With r2SCAN meta-GGA, we obtain for one F atom captured by the N monovacancy in divanadium nitride (V₂N) [P3̄1m, trigonal] (lowest-energy N site, F coordinated to 6 V) a minimum F-V distance of 2.11 angstrom and an off-center displacement of F from the vacancy at the nearest ideal N site of 0.00 angstrom.